First-principles data

Calculations on the orthorhombic AgW7 (010) surface [Cmmm, No. 65] (4.4 Å thin film) with PBEsol yield a mean density of states in a window of roughly ±0.2 eV centred on EF of 0.868 states/eV per atom.
With HISS, we obtain for the (010) surface of IrCo [Pnma] (8.4 Å film) a mean density of states in a window of roughly ±0.2 eV centred on EF of 0.364 states/eV per atom, a spin polarization P close to the Fermi level of -11.60 % and a maximum atom-resolved spin moment of 2.500 μ_B.